{"compound": "gaseous Pb2(hmds)2(OiPr)2 in the saturated vapor over solid Pb2(hmds)2(OiPr)2", "system": "molecular crystal, space group P-1, 1 formula unit per primitive cell", "method": "r²SCAN+rVV10//rev-vdW-DF2", "remark": "the same calculation in rev-vdW-DF2 missed its lab check on differences between like compounds; melting and decomposition are ignored", "mole fraction x at the 1 Torr vapor-pressure temperature": 0.99}